DFT results

Within hybrid DFT (HSE06), the (110) surface plane of YAuAgIn (space group No. 216) (4.9 Å thick film) (remark: doubtful: it includes the strain energy of another functional's geometry) is found to have a surface energy per unit area of 1.0 J/m^2.
Within HSE06+D3, BiSb₇S₁₂ (space group No. 6) is found to have an alloy formation enthalpy from the Pnma parent compounds Sb₂S₃ and Bi₂S₃ of 2.440 meV per atom.
Within DFT (PBEsol), a Cl-for-Se substitution (Cl(Se)) in CdHg₂S₂Se (space group No. 36) (1 of 6 replaced) is found to have an energy of substitution of -0.2 eV.
Within DFT (r2SCAN), a Ga-for-Si substitution (Ga(Si)) in HfRu₂Si₂ (space group No. 139) (1 of 10 replaced) is found to have a lattice parameter a of 4.080 Å, a c lattice constant of 9.277 Å, a mean distance between the dopant and its 5 nearest neighbours of 2.418 Å and a volume change per atom of 0.738 %.
The (101) surface plane of Ti₄SiBi₂ (space group No. 140) (6.6 Å thick film) was studied in hybrid DFT (HSE06) (remark: doubtful: it includes the strain energy of another functional's geometry), where its surface energy per unit area equals 1.4 J/m^2.
A (100) film of RhPt₅ (roughly 10 angstroms thick) was studied in DFT (PBEsol), where its electron work function equals 5.7 eV.
Within DFT (r2SCAN), a Sc-for-Ge substitution (Sc(Ge)) in CuAl2-type iron digermanide (1 of 16 replaced) is found to have an energy of substitution of -1.6 eV.
Al substituting for Si (site 3 of 3) in La2MnIr3Si4 (space group C222) (1 in 12) was studied in PBEsol+DMFT, where its long-time d-shell moment in the paramagnet (maximum over sites) equals 2.726 μB and its highest instantaneous on-site magnetic moment of the d electrons equals 3.081 μB.
A Zr-for-In substitution (Zr(In)) (site 1 of 2) in CdIn₂SeTe₃ (space group No. 1) (1 of 10 replaced) was studied in AM05 (remark: doubtful: the moment doesn't fit the electron count, so bands are partly filled on this k-mesh), where its total magnetization of the cell equals 0.749 μB and its largest atomic spin magnetic moment equals 0.341 μB.
Within DFT (r2SCAN), a neutral vacant Sn site (Vac(Sn)) in Ti₆Sn₂O (space group No. 225) (calculated in a cell of 36 atoms) is found to have an average displacement of first-nearest-neighbor atoms away from the defect site of 0.033 Å and a greatest distance moved by any host atom of 0.112 Å.
The (11-20) surface plane of La₂PTe (space group No. 160) (12.7 Å thick film) was studied in PET-OMat-S (machine-learned potential), where its surface energy per unit area equals 0.8 J/m^2.
Within hybrid DFT (HSE06), Zn3HgSe2Te2 (space group Amm2) is found to have an atomic volume of 28 Å³ per atom.
The (110) surface of Mg4MnPd5 (space group P4/mmm) (6.4 Å film) was studied in hybrid DFT (HSE06) (remark: not the ground state), where its DOS spin polarization near E_F equals -4.10 % and its largest atomic spin magnetic moment equals 4.548 μB.
Sc₄AsSe₄ (space group No. 87) was studied in DFT (r2SCAN), where its density of states N(E) averaged over approximately E_F ± 0.4 eV equals 0.332 states/eV per atom, its VRH shear modulus G equals 46.25 GPa, its isotropic Young's modulus in the Voigt–Reuss–Hill (VRH) scheme equals 112.8 GPa, its elastic stiffness coefficient c11 equals 138.9 GPa, its elastic stiffness coefficient c12 equals 21.92 GPa and its elastic stiffness coefficient c13 equals 29.97 GPa.
Within r2SCAN+SOC, a neutral Hf-on-Zr antisite in HfZrGe2 (space group R-3m) (28-atom cell, from the pure elements) (remark: doubtful: it includes the strain energy of another functional's geometry) is found to have an E_f of 0.3 eV.
AgCrTe₂ (space group No. 166) was studied in DFT (r2SCAN), where its net magnetic moment μ equals 0.8 Bohr magnetons per atom.
A sheet of HPbOI (space group C2/m) (1 layer) was studied in rVV10, where its CBM depth below vacuum equals 3.3 eV.
Within r2SCAN+rVV10, Cu₂As₂ClF₉ (space group No. 1) (near configuration) (remark: not the ground state) is found to have a total magnetization of the cell of 4 μB, a largest atomic spin magnetic moment of 0.792 μB and an E(pair) − E(isolated defects) of 0.012 eV.
Within hybrid DFT (HSE06), the (10-10) surface plane of Ni₂Zn₂Ge (space group No. 164) (13.6 Å thick film) is found to have a calculated band gap E_g of 0.0 eV.
Within DFT (PBEsol), the (110) surface plane of MgYPd₂ (space group No. 123) (7.1 Å thick film) is found to have a density of states N(E) averaged over approximately E_F ± 0.2 eV of 0.532 states/eV per atom.
A P-for-S substitution (P(S)) in CaAg₂GaS₄ (space group No. 121) (1 of 16 replaced) was studied in hybrid DFT (HSE06), where its energy of substitution equals 1.7 eV.
Within HISS, a (100) film of SrMnRhGe2 (about 8 Å thick, with Fe for the outermost Mn) (remark: doubtful) is found to have an electron work function of 3.7 eV.
The (010) surface plane of Rb₃LuF₆ (space group No. 12) (9.9 Å thick film) was studied in HISS (remark: doubtful: it includes the strain energy of another functional's geometry), where its surface energy per unit area equals 0.3 J/m^2.
A Hf-for-Ag substitution (Hf(Ag)) in Ti₂Ag (space group No. 139) (1 of 9 replaced) was studied in r2SCAN+SOC (remark: doubtful: it includes the strain energy of another functional's geometry), where its energy of substitution equals 1.0 eV.